DFT results

formula, space group, method, computed band gap [eV], expt.
Li1 Nb1 O3, "C2/m, No. 12", HSE06, 5.17, "Li1 Nb1 O3 (trigonal, R3c): band gap = 4.0 eV"